At the r²SCAN ΔSCF level, a vacancy of O next to a vacancy of O in α-Al2O3 (R-3c) (charge 0, atom: Al with 4 O at 1.87 to 2.06 Å, 1.7 Å from the defect) (remark: such values missed their lab check, which had only other elements) shows an Al 2p core-level binding energy shift from the defect-free crystal of -0.92 eV, an Al 2p BE shift due to initial-state effects, relative to the perfect lattice of -0.16 eV and a ΔEB(Al 2p) due to final-state effects (vs. the pristine host) of -0.76 eV.